DFT results

zero-bias junction of FE Hf0.5Zr0.5O2(001) (Pca2_1) with Ti-terminated TiN(111) on both sides, 8 cation planes thick, ordered alloy, rock-salt TiN strained to fit the film, abrupt single-domain model, polarization counted from cubic fluorite, with Pt in place of the metal of the electrode's first plane at its top interface, at the top electrode; LDA on r2SCAN+rVV10 geometries (remark: the same calculation in r2SCAN+rVV10 missed its lab check; an electrode reconstructed; includes any change in the interface's bonding); change in the electron barrier on polarization switching (pointing away from the electrode minus toward it): -0.18 eV